Computed values

We ran transition-state theory on RPBE//r²SCAN+rVV10 on the reaction H* + H* → H2(g) (recombinative desorption) at neighbouring atoms of two dimers in one row (Si-H and Si-H) on Si(001)-(2×1)-H surface with the in-plane lattice strained −3.0% from its unstrained value (lateral cell area of 2.22 nm²) (remark: r2SCAN+rVV10 missed its lab check on barriers) and found that its log10 of the rate constant of crossing the barrier in s⁻¹ (400 °C) is -1.5, its log10 of the rate constant of crossing the barrier in s⁻¹ (600 °C) is 2.2, its log10 of the rate constant of crossing the barrier in s⁻¹ (800 °C) is 4.5 and its log10 of the rate constant of crossing the barrier in s⁻¹ (1000 °C) is 6.1.
We ran transition-state theory on rev-vdW-DF2//r²SCAN+rVV10 on the reaction O-AlMe2* + H2O → O-AlMe(OH)* + CH4 (co-reactant's ligand exchange; following O-H* + AlMe3 → O-AlMe2* + CH4; the grafted Al is bonded to one O and one OH of the surface) on α-cristobalite SiO2(101) with 4.9 single silanols per nm² (1.63 nm² cell) (remark: r2SCAN+rVV10 missed its lab check on barriers) and found that its log10 of the rate constant of crossing the barrier in s⁻¹ (from the adsorbed state, 400 °C) is 7.2.
When the reaction Si2H6(g) → SiH3* + SiH3* (dissociative adsorption; the two halves go to neighbouring atoms of two dimers in one row) at whichever two nearby dimer atoms give the lowest path (bare Ge and bare Ge) on clean Si(001)-2×1 with its outermost two layers replaced by Ge (lateral cell area of 2.36 nm²) is calculated with transition-state theory on rev-vdW-DF2//r²SCAN+rVV10 (remark: r2SCAN+rVV10 missed its lab check on barriers), the log10 of the rate constant of crossing the barrier in s⁻¹ (from the adsorbed state, 800 °C) is 7.0 and the log10 of the rate constant of crossing the barrier in s⁻¹ (from the adsorbed state, 1000 °C) is 7.7.